1. tetragonal Hf3Si2 in No. 127: OFR2 D(E) averaged from about 0.2 eV below to about 0.2 eV above E_F 0.689 states/eV per atom
2. orthorhombic Zn3ScS4 in No. 65: DFT-LDA D(E) averaged from about 0.2 eV below to about 0.2 eV above E_F 0.358 states/eV per atom